DFT results

compound & case & functional & effective coordination number of Nb & average bond length l$_{av}$ of Nb [Å] & effective coordination number of Zr & average bond length l$_{av}$ of Zr [Å] & effective coordination number of Ba & average bond length l$_{av}$ of Ba [Å] \\
\hline
barium and niobium co-doped o-ZrO$_2$ (Pbcn), dopant contents 6.25% Ba and 12.5% Nb of cation sites & stress-free, one quasi-random Zr26Nb4Ba2O64 cell & r2SCAN+rVV10 & 5.4 & 1.981 & 5.8 & 2.103 & 7.4 & 2.580 \\